DFT results

* H-covered Ru(0001) (θ = 1 ML, fcc sites), Ru atom (bonded to 4 O) of intact adsorbed RuO4, coverage 0.99 per nm²: RPBE ΔSCF on r2SCAN+rVV10 geometries (remark: its lab check passed, but had no case like this; at best metastable, as a reacted form is lower; less sure for a transition metal in a compound) core-level Ru 3d5/2 binding energy (from the Fermi level, calibrated to one measured line) 283.19 eV, core-level Ru 3d5/2 binding-energy shift (relative to the substrate's own line) 3.20 eV